- KNaMgSiS₄ [I222]: DFT (r2SCAN) (remark: doubtful: the cell and its end members may not have kept one structure) energy of mixing from Na2MgSiS4 and K2MgSiS4 in the I-42m structure 8.279 meV/atom